Calculated properties

compound  system  theory  remark  total electron-impact ionization cross section at 200 eV [Å²]  total electron-impact ionization cross section at 500 eV [Å²]  total electron-impact ionization cross section at 1000 eV [Å²]
gaseous CF3CHFCHF2  name: 1,1,1,2,3,3-hexafluoropropane  binary-encounter-Bethe (BEB) theory on G0W0 levels//ωB97X-D3(BJ)  not checked against measurements  11.1  7.37  4.70
gaseous BMe(OH)2  name: dihydroxy(methyl)borane  binary-encounter-Bethe (BEB) theory on G0W0 levels//ωB97X-D3(BJ)  not checked against measurements  7.13  4.34  2.67